Calculations on Zr$_{2}$S$_{3}$ (P6$_{3}$22) with DFT-PBE yield a calculated density of 4.38 g/cc, an energy above the lowest-energy combination of other phases of 50 meV atom⁻¹, a cohesive energy E$_{c}$ of 5.92 eV/atom and a DOS at the Fermi level of 0.62 per eV per atom. As measured, Zr2S3 (phase not stated) has a density of 4.29 g/cm³.